DFT results

* W3VS7Se (space group P3m1): PBE+D3(BJ) formation energy -0.90 eV/atom
* CuPO2 (space group P4mm): SevenNet-l3i5 (machine-learned potential) formation energy -0.42 eV/atom
* As4C2Nb3Ta3 (space group P-3m1, trigonal): DFT (r2SCAN) formation energy -0.32 eV/atom
* Ga2In3P5 (space group Imm2): DFT (LDA) (remark: doubtful: it includes the strain energy of another functional's geometry) formation energy -0.26 eV/atom
* Ag5CuSn6 (space group P-3m1, trigonal): SevenNet-l3i5 (machine-learned potential) formation energy 0.03 eV/atom
* ordered Si0.5Sn0.5 (space group P6_3mc, hexagonal): SevenNet-0 (machine-learned potential) formation energy 0.16 eV/atom
* Cl8FeLi6 Suzuki phase: DFT (LDA) formation energy -1.77 eV/atom
* Mg2Zn (space group R32): DFT-PBE formation energy 0.00 eV/atom